Simulation summary

| Formula | Symmetry | Case | Theory | Remark | Result |
|---|---|---|---|---|---|
| V2Ni3PtSi6 | No. 42 | - | r²SCAN | - | mean nearest-neighbour (NN) distance of platinum for a coordination number of 8 2.478 Å |
| ordered ScSbSe0.75S0.25 | No. 107 | - | GGA-PBEsol | - | atomic volume 22.1 Å³ per atom |
| scheelite-type scandium vanadate(101) surface | No. 88 | 4.4 Å film | HISS | doubtful: it includes the strain energy of another functional's geometry | surface energy per unit area 0.48 J/m² |
| Co11PbSi4 | Pm-3m | - | GGA-PBEsol | - | atomic volume 11.2 Å³ per atom |
| Y3Cu2(100) surface | No. 65 | 8.9 Å film | GGA-PBEsol | - | surface energy per unit area 1.23 J/m² |
| K2PuCl6(110) surface | No. 12 | 5.9 Å film | GGA-PBEsol | - | highest spin moment of any atom 3.957 Bohr magnetons |
| Ag2SiSeTe2 | No. 36 | - | PET-MAD-S 1.6 (machine-learned potential) | - | atomic volume 28.3 Å³ per atom |
| Cs4ZnAs2 | No. 166 | neutral Cs vacancy defect (4-fold site), 28-atom cell, from the pure elements | GGA-PBEsol | - | formation enthalpy 1.64 eV |
| InBiO2 | - | (10-10) film, about 9 Å thick (on the ordered crystal's own axes), with Au for the outermost Bi | HISS+SOC | - | calculated bandgap energy 0.00 eV |
| ordered Ba0.5Sr0.5Ge | No. 26 | La-for-Ba substitution, 1 in 8 | GGA-PBEsol | - | energy of substitution -0.26 eV |
| NaLiTiF6 | P312 | - | MS0 | doubtful | harmonic average of the effective mass of holes over crystal directions 3.283 mₑ |
| MgPb2S3(11-20) surface | No. 164 | 12.0 Å film | GGA-PBEsol | doubtful: the cells may differ in a second way, such as a distortion that only some of them made, so their differences needn't come from the stated change | ionization potential 4.94 eV |